CoOCl (space group Pmmn, orthorhombic) was studied in r2SCAN+U+rVV10, where its G equals 29 GPa and its elastic modulus (E) equals 71 GPa. Within Boltzmann equation in PET-MAD, on a structure that the potential relaxed and DFT didn't, with Mg's mass set to 112.4, MgAlSbTe (space group R3m, rhombohedral) (temperature: 300, mass of: Mg, mass: 112.4) is found to have an off-diagonal share of the phonon thermal conductivity at 300 K (BTE, machine-learned force field, mass of one atomic species changed) of 0.34 %, a proportion of heat-carrying phonon scattering due to 4-phonon interactions at 300 K (Peierls-Boltzmann equation, machine-learning force field, one element assigned a different mass) of 17.8 %, a mean free path Λ50 at which the normalized cumulative κ_lat reaches 0.5 (BTE with an ML potential, one element's mass modified, T = 300 K) of 91.6 nm, a κ_lat(300 K) along the a axis from the BTE with MLIP force constants and mass substitution on one element of 13.46 W/m-K, a BTE-calculated LTC along the b axis at 300 K using a machine-learned force field with one element assigned a different mass of 13.46 W/m-K and a κ_lat,c (300 K, BTE, ML potential, mass substitution on one element) of 9.22 W/m-K. Within r2SCAN+rVV10, Mg2CdTe3 (space group Imm2) is found to have a calculated Eg of 2.4 eV. MgSe2 (space group Pnnm, orthorhombic) (temperature: 300) was studied in r2SCAN meta-GGA, where its r2SCAN Boltzmann-transport lattice thermal conductivity κl along the best-conducting direction at 300 K equals 8.85 W/m-K, its Tr(κL)/3 of the isotopically pure material at 300 K (BTE, r2SCAN functional) equals 7.12 W/m-K, its relative weight of four-phonon processes in the scattering of heat-conducting phonons at 300 K (r2SCAN Boltzmann transport) equals 11.4 %, its κ-weighted median phonon MFP (r2SCAN, BTE, 300 K) equals 28.3 nm, its lattice contribution to the thermal conductivity along a at 300 K (Boltzmann transport, r2SCAN functional) equals 6.31 W/m-K and its κL along b at 300 K (r2SCAN, phonon BTE) equals 5.24 W/m-K. Nb7Bi (space group Pm-3) was studied in r2SCAN meta-GGA, where its G equals 76 GPa and its elastic modulus (E) equals 197 GPa. Within r2SCAN meta-GGA, CaZnSbH (space group R-3m, rhombohedral) is found to have a calculated Eg of 0.6 eV. Within r2SCAN+U, the (0001) ilmenite-type NiMnO3 surface is found to have an IP of 5.8 eV. HfTaAl6 (space group P4/mmm, tetragonal) (spin-orbit: if heavy) was studied in the bands' velocities (r2SCAN, with PBEsol's spin-orbit correction), where its intraband plasma energy at the r2SCAN level equals 3.08 eV. Within r2SCAN meta-GGA, NaCaMgAlS4 (space group Pc, monoclinic) (remark: relaxed again to a b axis 15% shorter than its try's) is found to have a dh of 25.1 pC/N, a maximum shear piezoelectric coefficient of 36.3 pC/N and a highest piezoelectric coupling k² for thickness-shear vibration of 24.3 %. Within r2SCAN meta-GGA, Ni3Ga4 (space group Ia-3d, cubic) is found to have a G of 77 GPa and an elastic modulus (E) of 198 GPa. LiMgMn2GeAs (space group P4mm, tetragonal) was studied in DFT (PBEsol), where its maximum magnetic moment on an individual atom equals 1.81 μB, its μ0M equals 0.00 T, its abs((N_↑ − N_↓)/(N_↑ + N_↓)) at EF equals 0.00 % and its energy of the lowest non-ferromagnetic order relative to the ferromagnetic state equals -15 meV per magnetic atom. Within r2SCAN meta-GGA, SiO2 (space group Fdd2, orthorhombic) is found to have a max. k_t² of 0.7 %, a d33,max of 2.0 pC/N, a maximum longitudinal piezoelectric constant e33 of 0.13 C m⁻², a highest e31,f of a substrate-clamped film of 0.15 C m⁻², a maximum piezoelectric voltage constant g33 of 53.0 mV m/N and a maximum energy harvesting figure of merit e31,f²/ε of 0.6 GPa. LiMgTiNbO6 (space group R3) was studied in r2SCANh, where its calculated minimum direct band gap equals 5.17 eV and its density equals 4.21 g/cc. Al25Si4 (space group I-43m, cubic) was studied in r2SCAN meta-GGA, where its rms electron velocity at the Fermi level equals 7.44 10⁵ m/s, its a-axis plasma frequency equals 5.95 eV, its plasma frequency ωp along b equals 5.95 eV and its ħω_p,c equals 5.95 eV. ScSbSe3 (space group Pnma, orthorhombic) was studied in r2SCAN+D4, where its average volume per atom equals 26 Å^3/atom. KZr5N6 (space group P-3m1, trigonal) was studied in r2SCAN meta-GGA, where its ΔHf equals -1.7 eV per atom. Zn5BeSe4Br4 (space group Cmm2, orthorhombic) was studied in G0W0 with spin-orbit coupling, where its calculated Eg equals 3.9 eV. Within r2SCAN+rVV10, Lu2IrIn (space group Fm-3m, cubic) is found to have a density of 13.02 g/cc, a formation energy with respect to competing phases of 129 meV per atom, an atomisation energy per atom of 5.54 eV per atom and an electronic density of states at the Fermi level N(EF) of 0.45 per eV per atom. Within r2SCAN+rVV10, ordered Hg0.5Cd0.25Zn0.25Se0.25S0.75 (space group P1, triclinic) is found to have a density of 6.39 g/cc, a formation energy with respect to competing phases of 42 meV per atom and an atomisation energy per atom of 2.57 eV per atom. BeS2 (space group Pa-3, cubic) (wavelength: 589) was studied in HSE06 with independent particles, at long wavelengths, where its static refractive index (HSE06, independent-particle approximation) equals 2.74 and its static birefringence Δn (HSE06, IPA) equals 0.000. Within r2SCAN meta-GGA, B22P3S4 (space group P-3m1, trigonal) is found to have a formation energy with respect to competing phases of 11 meV per atom. Mo3O7F2 (space group Ama2, orthorhombic) was studied in r2SCAN meta-GGA, where its width of the transparency window above the lowest plasmon equals 1.07 eV, its hyperbolic bandwidth equals 0.08 eV, its C* equals 26, its CIE L* equals 39, its CIE a* equals 26 and its b* color value (+ yellow, − blue) equals 0.0. RbAu (space group Fm-3m, cubic) (carriers: holes) was studied in PBEsol, with the gap widened to HSE06's, where its high-frequency dielectric constant with the band gap corrected to the HSE06 value equals 3.9 and its static dielectric constant with the band gap corrected to the HSE06 value equals 6.4. Ge31Si (space group P-42m) was studied in r2SCAN meta-GGA, where its net spin moment equals 0.0 Bohr magnetons per atom. LuO(NO3) (space group I-4, tetragonal) was studied in r2SCANh, where its net spin moment equals 0.0 Bohr magnetons per atom. YRu2Sb (space group Fm-3m) was studied in HSE06 hybrid DFT, where its calculated Eg equals 0.2 eV. Within r2SCAN meta-GGA, TbGaAl (space group P-6m2, hexagonal) is found to have a bulk resistivity at room temperature of 25 μΩ-cm. CsCl3 (space group Pnma, orthorhombic) was studied in HSE06+D3, where its average volume per atom equals 33 Å^3/atom. HfGeBr4Cl2 (space group Cm) was studied in r2SCAN meta-GGA, where its net spin moment equals 0.0 Bohr magnetons per atom. Within r2SCAN meta-GGA, the (310) ZrSn2O6 surface (space group Cmmm, orthorhombic) is found to have an E_surf of 1.4 J m⁻². Ruddlesden–Popper BaLa2In2O7 was studied in r2SCAN meta-GGA, where its density equals 6.85 g/cc, its formation energy with respect to competing phases equals -6 meV per atom and its atomisation energy per atom equals 5.70 eV per atom. Within r2SCAN meta-GGA, TlInSe2 (space group R3m, rhombohedral) is found to have a net spin moment of 0.0 Bohr magnetons per atom.